Simulation summary

triclinic Co₃Mg₂O₈ (space group P1̄) by r²SCAN+U → first-neighbor distance r(Co–O) 1.77 Å, first-neighbor distance r(Mg–O) 2.05 Å
hexagonal ZnNiSr (space group P6̄m2) by DFT (r2SCAN) → mean Bader charge on strontium atoms 1.32 e, mean Bader charge on nickel atoms -0.85 e, mean Bader charge on zinc atoms -0.47 e
Pd2Au8Sn (space group C2/m) by DFT (r2SCAN) → mean atomic volume 17 A^3/atom
CrCo5Al6 (space group Cmmm) by DFT (r2SCAN) → total magnetic moment per atom 0.3 Bohr magnetons per atom
tetragonal Ni₄LaGe₂ (space group I4/mcm) by DFT (r2SCAN) → unscreened free-electron (Drude) plasma energy 3.40 eV, minimum Drude plasma frequency over polarization directions 3.01 eV, energy of the lowest-lying plasmon 14.82 eV, −Re(ε)/Im(ε) at a wavelength of 633 nm 0.06, solar absorptance αs (opaque) 46 %, VLT (10 nm film) 32 %
Ir2AuZn4 (space group Cmmm) by DFT (r2SCAN) → calculated SOC-corrected band gap 0.00 eV
rhombohedral Sn₂Au₂Mg₂Ba (space group R3̄m) by DFT (r2SCAN) → ρ × λ (worst axis) 38.9 ×10⁻¹⁶ Ω m²
Pd2SnGe (space group P21/c) by DFT (r2SCAN) (remark: metallic, and in good metals electrons carry most of the heat) → bulk-to-shear modulus ratio 3.19, longitudinal acoustic velocity 4.27 km s⁻¹, transverse speed of sound 2.01 km s⁻¹, Debye velocity 2.26 km s⁻¹, Debye temperature TD 258 K, glass limit of κ_lat 0.68 W/(m·K)
orthorhombic FeLiBr₃ (space group Ama2) by r²SCAN+U+rVV10 shifted to the HSE06 gap → RI at 589 nm (along a) 1.98, refractive index n along [010] at λ = 589 nm 1.98, refractive index along the c axis at 589 nm 2.00
MgRhCuAu (space group F-43m) by DFT (r2SCAN) → mean atomic volume 14 A^3/atom
tetragonal SnNbTa (space group I4mm) by DFT (r2SCAN) → mean Bader charge on tantalum atoms 0.22 e, mean Bader charge on niobium atoms 0.32 e, mean Bader charge on tin atoms -0.54 e
V4MoSn (space group Cmmm) by DFT (r2SCAN) → NN V–V separation 2.55 Å, first-neighbor distance r(V–Mo) 2.72 Å, first-neighbor distance r(V–Sn) 2.74 Å